Simulation summary

## carborundum (SiC) [F$\bar{4}$3m], As on Si's site at the C core of the 90° Shockley partial, Burgers vector 1/6⟨112⟩, line along ⟨110⟩, glide plane (111), core structure: glide set, with the double-period reconstruction, one defect per 12.3 Å of line
r2SCAN results
nearest-neighbour distance of As in the bulk, charge state +1: 1.93 Å
Lowdin charge of As, bulk defect in charge state +1: 1.17 e

## hydroxylated m-HfO$_2$($\bar{1}$11) slab with 2.3 singly coordinated and 2.3 bridge-bonded OH groups per nm² of surface, Cl atom (bonded to Ta, and to Hf of the surface; Cl-Ta 2.48 Å, Cl-surface Hf 2.62 Å) of intact adsorbed TaCl5, adsorbed at a surface density of 0.76 × 10¹⁴ per cm²
HSE06 ΔSCF on r²SCAN+rVV10 geometries results
remark: not checked against measurements; a bond of the surface opens
E$_B$(Cl 2p3/2) minus mean E$_B$ of the 5 Cl bonded to Ta in gaseous TaCl$_5$: -1.72 eV

## gaseous Ru(CO)2(NCMe), name: (acetonitrile)dicarbonylruthenium
ωB97M-V//ωB97X-D3(BJ) results
remark: not checked against measurements
IE_ad (rearranged cation structure): 6.29 eV

## otherwise clean Si(001)-2×1, with its top layer of Ge, reaction Ge2H5* → GeH2* + GeH3* (decomposition of an adsorbed fragment; the group's GeH3 moves to a surface Ge atom that is three or more bonds from its site, and its Ge atom bonds to a surface Ge atom that is bonded to its site) at the two atoms of one dimer (Ge-Ge2H5 and Ge-H), 2.36 nm² cell
transition-state theory on rev-vdW-DF2//r²SCAN+rVV10 results
remark: r2SCAN+rVV10 missed its lab check on barriers; a lower path may exist; other bonds change too; the reference surface relaxed to a lower form
log₁₀ of the first-order rate constant for barrier crossing at 400 °C, in s⁻¹: -1.2
log₁₀ of the first-order rate constant for barrier crossing at 600 °C, in s⁻¹: 2.3

## Pd substituting for one Ru atom at a depth of 4.4 Å in Ru(10$\bar{1}$1)
r²SCAN+rVV10 on rescaled rev-vdW-DF2 geometries results
remark: the same calculation in rev-vdW-DF2 missed its lab check on pure metals
substitution energy E$_{sub}$ (Pd on the Ru site, elemental solid reference states): 0.55 eV

## fcc Ag symmetric tilt Σ5 (210)/[001] GB with N solute, 1 solute atom per 0.75 nm²
RPBE results
remark: the same calculation in r2SCAN missed its lab check
E$_{seg}$ at the most stable segregation site, relative to an interstitial site in bulk Ag (negative if bound): -0.29 eV

## adsorbed SiH$_2$Cl$_2$ on β-Si$_3$N$_4$(10$\bar{1}$0) with surface densities of 4.5 nm⁻² NH$_2$ and 4.5 nm⁻² NH, molecular adsorbate, areal density 0.76 nm⁻²
r²SCAN+rVV10 results
shortest bond from adsorbate Si to surface N: 2.02 Å
largest adsorption-induced change in Si-Cl bond length: 0.266 Å
largest adsorption-induced change in Si-H bond length: -0.020 Å

## isolated Mg adatom at the A-type step (square microfacet) of Ti(0001)
transition-state theory on PBEsol results
remark: the same calculation in r2SCAN+rVV10 missed its lab check on barriers
hopping rate per path for step descent at 25 °C: 0.10 s⁻¹
hopping rate per path for step descent at 100 °C: 53 s⁻¹
hopping rate per path for step descent at 250 °C: 67000 s⁻¹
hopping rate per path for step descent at 400 °C: 3.5e+06 s⁻¹

## gaseous Sn(NHMe)(NEtMe), name: (ethylmethylamido)(methylamido)tin
G0W0@ωB97X-D3(BJ)//ωB97X-D3(BJ) results
remark: not checked against measurements
ionization energy of occupied level 2, counted from the highest, degenerate levels grouped: 8.9 eV
ionization energy of occupied level 3, counted from the highest, degenerate levels grouped: 8.9 eV
ionization energy of occupied level 4, counted from the highest, degenerate levels grouped: 11.2 eV
ionization energy of occupied level 5, counted from the highest, degenerate levels grouped: 12.3 eV
ionization energy of occupied level 6, counted from the highest, degenerate levels grouped: 12.9 eV
ionization energy of occupied level 7, counted from the highest, degenerate levels grouped: 13.2 eV

## bare GaN(10-10), reaction InMe3 → InMe2* + Me* (dissociative adsorption), 0.99 nm² cell
HSE06-D3(BJ)//r²SCAN+rVV10 results
calculated electronic gap of the thin slab model with its surface states prior to the reaction step: 2.82 eV
highest occupied level of the slab relative to the vacuum level before the reaction: -6.30 eV
vacuum-aligned lowest empty level of the slab before the surface reaction: -3.49 eV
calculated band gap of the thin slab with adsorbed products (surface states included): 2.85 eV

## diamond(001)-2×1-H, neutral As atom on C's site, slab model with a 1.01 nm² lateral cell
rev-vdW-DF2//r²SCAN+rVV10 results
remark: r2SCAN+rVV10 missed its lab check; a carrier lies partly on the slab's underside; includes a rearrangement of the surface; its electronic state is in doubt; may include the trapping of the dopant's carrier
E$_{seg}$(9→1), top layer, negative = favourable: -5.59 eV
energy change on moving the atom from the ninth to the second layer: -4.22 eV
energy of segregation from the ninth to the first atomic layer, with the H of that site evolved as ½ H$_2$ gas, negative when favourable: -7.78 eV

## reaction Rh(acac)(cod)* → Rh(cod)* + acac* on Rh(211), acac: acetylacetonate, cod: 1,5-cyclooctadiene
harmonic transition-state theory on rev-vdW-DF2 results
remark: this method missed its lab check on barriers; the barrier may be too low, as DFT didn't follow the whole path
200 °C forward rate constant, log10(k/s⁻¹): 9.9
300 °C forward rate constant, log10(k/s⁻¹): 10.3
400 °C forward rate constant, log10(k/s⁻¹): 10.6
log10 of the backward rate constant in site⁻¹ s⁻¹ at 300 °C and unit coverages: 2.7

## zinc-blende InP [F-43m], O on P's site next to S on P's site, charge +1, spin 1/2, about Cs symmetry, nucleus: In with 1 O at 2.31 Å and 3 P at 2.56 to 2.58 Å, 3.73 Å from the atom with the most spin
r²SCAN on HSE06 geometries results
remark: this charge is never the stable one; the isotropic part lacks core polarization; in a test radical the isotropic part was over 25% off the all-electron value
A$_{iso}$(¹¹⁵In): 437 MHz
axial component of the ¹¹⁵In hyperfine tensor, (A∥ − a$_{iso}$)/2: 21.3 MHz

## hydroxylated monoclinic ZrO2(-111), with 4.5 bridging OH per nm², Zr atom (in C3H9NOZr; bonded to N and O, and to 3 O of the surface) of the adsorbed product of the step (O)2Zr(NEtMe)2* + H2O → (O)2Zr(NEtMe)(OH)* + HNEtMe (earlier: Zr(NEtMe)4 binds at O-H and loses NEtMe as HNEtMe, then the grafted group loses NEtMe as HNEtMe to another O-H), coverage 0.75 per nm²
r²SCAN ΔSCF on r²SCAN+rVV10 geometries results
remark: not checked against measurements; the product may have lower forms; less sure for a transition metal in a compound
core-level Zr 3d5/2 binding-energy shift (relative to Zr bonded to 4 N in gaseous Zr(NEtMe)4): 0.25 eV
initial-state part of the Zr 3d5/2 shift (relative to Zr bonded to 4 N in gaseous Zr(NEtMe)4): 0.83 eV
final-state (screening) part of the Zr 3d5/2 shift (relative to Zr bonded to 4 N in gaseous Zr(NEtMe)4): -0.58 eV

## Be-Hf co-doped wurtzite GaN with 8.33% Be and 8.33% Hf on the cation sites, unstressed, one Ga$_{40}$Be$_4$Hf$_4$N$_{48}$ SQS, +P to −P along the lowest unconstrained path located, 48 f.u. switched
HSE06 on r²SCAN+rVV10 geometries results
remark: not checked against measurements
ferroelectric switching barrier: 90.7 meV per formula unit

## α-Al2O3 [R-3c], Ca on Al's site next to a vacancy of O, charge +2, spin 1/2, about C1 symmetry, nucleus: O with 4 Al at 1.86 to 2.00 Å, 2.61 Å from the atom with the most spin
PBEsol on HSE06 geometries results
isotropic part of the ¹⁷O hyperfine tensor: -0.71 MHz
¹⁷O dipolar hyperfine coupling T (A∥ = a$_{iso}$ + 2T): -6.41 MHz
nuclear quadrupole coupling constant of ¹⁷O: 2.15 MHz
local spin population from Voronoi analysis: 0.037 electrons

## scandium trialuminide (Al$_3$Sc) [Pm$\bar{3}$m], vacancy-mediated bismuth diffusion, occupying the Al lattice site, associated with a missing Al atom
optB86b-vdW on r²SCAN geometries results
remark: not checked against measurements
vacancy–solute binding energy, positive for attraction: 0.57 eV

## reaction cyclo[CCCHCHCH]* → CCHCHCHC* on Mo(110) precovered with 10.7 O per nm², slab area 1.12 × 10⁻¹⁴ cm² per cell
RPBE//rev-vdW-DF2 results
remark: the layer rearranges into a higher form than its reference, and a lower one may exist; the layer has a lower arrangement that the search missed
reverse activation barrier from the adsorbed product: 0.63 eV

## amorphous In-Ga-Zn oxide (In:Ga:Zn = 3:2:1), O atom (neighbours Ga at 1.85 Å (which has 3 O), Ga at 1.92 Å (4 O), Zn at 2.48 Å (5 O), In at 2.49 Å (6 O); 2.53 Å from the defect) at an O vacancy with one H 3.4 Å away (charge 0; as H on metal; the missing O was bonded to 2 In and 2 Ga; the metals nearest to the vacant site are Ga at 1.9 Å, In at 2.0 Å, Zn at 2.2 Å, Ga at 2.9 Å and Zn at 3.7 Å)
LAK on r²SCAN geometries results
remark: a learned potential made the glass; this form is never the stable one in HSE06
integrated s spin density within the atom's PAW sphere: 0.006 electrons
p-electron spin moment of the atom within its PAW sphere: 0.063 electrons

## F-43m ZnTe host with bromine incorporated at 1.56% of the tellurium lattice positions (2.8×10²⁰ cm⁻³), non-SOC calculation, ordered array of charge-neutral dopants, undoped r2SCAN+rVV10 cell parameters
r2SCAN results
remark: not checked against measurements
no. of mobile electrons per dopant atom: 1

## fluorinated anatase TiO2(101), with 5.2 terminal F and 5.2 bridging F per nm², after adsorbing 6.9 HF per nm², periodic surface cell, 1.16 nm² in area
RPBE//r²SCAN+rVV10 results
remark: a rebuilt layer, which a real surface needn't reach
modification-induced vacuum level shift, measured against the potential deep inside the slab: -0.29 eV

## clean p(2×2)-reconstructed Si(100) surface with asymmetric dimers, band of the symmetric C-H stretch of CH3 bonded to N (2 modes per cell) at the reacting site after the step SiMe3(NMe2) → SiMe3* + NMe2*, computational cell 1.2 nm² in area
rev-vdW-DF2 results
remark: not checked against measurements; the product may have lower forms
surface-normal component of the infrared intensity per cell: 20 km/mol

## InGaZnO$_4$ (amorphous, surface OH: 6.9 nm⁻²), band of the scissor of SiH2 bonded to N and O (one mode per cell) at the reacting site before the step O-SiH2(NHtBu)* + H2O → O-SiH2(OH)* + tBuNH2 (earlier: SiH2(NHtBu)2 binds at O-H and loses NHtBu as tBuNH2), computational cell 1.2 nm² in area
r²SCAN+rVV10 results
remark: not checked against measurements; one small patch, and a learned potential made the glass
surface-normal component of the infrared intensity per cell: 0.1 km/mol

## alpha-quartz silicon(IV) oxide, aluminum–zirconium defect pair (Al$_\text{Si}$–Zr$_\text{Si}$), charge 0, spin 1/2, about C1 symmetry, nucleus: Si with 4 O at 1.60 to 1.62 Å, 4.78 Å from the atom with the most spin
HSE06 results
remark: HSE06, which gave the structure, may spread the hole too far
local spin population from Voronoi analysis: 0.000 electrons